We ran PET-MAD-S 1.6 (machine-learned potential) on Al$_3$ScInN$_5$ in R3m, no. 160 and found that its enthalpy of formation is -1.3 eV/atom.

We ran HSE06 on TiCu$_2$Ag in I$\bar{4}$m2, no. 119 and found that its mean density of states in a window of roughly ±0.2 eV centred on E$_F$ is 0.517 states/eV per atom and its ⟨v$_F$⟩ is 3.984 10⁵ m/s.